Computed values

According to r²SCAN, tetragonal Co6Ti4ScLu in I4/mmm (at a pressure of 5 GPa) has a lowest optical phonon frequency at Γ (imaginary shown as negative) of 98.59 cm^-1.